DFT results

GGA-PBEsol gives a neutral Cu vacancy in NaCuClI (P3m1) (36-atom cell) a mean outward shift of the defect site's first shell of neighbours of 0.217 Å and a largest shift of a host atom of 0.815 Å.
HSE06+D3(BJ) predicts that a neutral F vacancy (Vac_F) (next to 1 Ge and 1 V) in Ge2VF8 (No. 12) (33-atom supercell) (remark: doubtful) has a calculated widest gap near the Fermi level of 1.753 eV.
MS1 gives a Mg atom occupying a Bi lattice site (MgBi) in SrPd2Bi (No. 166) (1 in every 8 substituted) (remark: doubtful: it includes the strain energy of another functional's geometry) a substitution energy of 0.11 eV.
PET-OMat-S (machine-learned potential) gives a La atom occupying a Ba lattice site (LaBa) in BaMgAu2Al2 (No. 164) (1 in every 9 substituted) a substitution energy of -0.17 eV.
r²SCAN predicts that a Mo atom occupying a Mn lattice site (MoMn) in MnFeAs (No. 216) (1 in every 8 substituted) (remark: doubtful) has a density of states within about 0.4 eV of the Fermi level of 0.558 states/eV per atom, a spin polarisation near the Fermi level of 87.60 %, a net spin moment of the cell of 15 μB and a largest spin moment on one atom of 3.541 μB.
r²SCAN predicts that the (010) LiNd2O3H surface (No. 71) (film thickness 7.3 Å) has a largest spin moment on one atom of 2.897 μB.
r²SCAN predicts that Ta4Ru5Zn (P4/mmm) has a lattice constant a of 3.158 Å, a lattice constant c of 15.31 Å, a density of 14.08 g/cm³, a mean distance to the nearest neighbour of 2.684 Å and a shortest distance between two atoms of 2.632 Å.
SOGGA gives a free-standing 2D crystal of In4Ga2Te3Se3 (No. 8) (1L nanosheet) (remark: doubtful) an ionization energy of 5.22 eV.
r²SCAN+rVV10 predicts that the (100) LiFeO3 surface (No. 52) (film thickness 7.1 Å) (remark: not the ground state) has an electron affinity of 6.69 eV.
r²SCAN gives an Ir atom occupying a Nb lattice site (IrNb) (6-fold site) in CsSr2Nb3O10 (No. 123) (1 in every 6 substituted) a net spin moment of the cell of 2 μB.
HSE gives the (001) surface of ScIrGa (Pnma) (11.2 Å film) (remark: doubtful: it includes the strain energy of another functional's geometry) a surface energy of 1.95 J/m2.
r²SCAN+D3(BJ)-ATM predicts that the (100) surface of zircon-type LuVO4 (I41/amd) (3.5 Å film) has an ionization energy of 7.40 eV.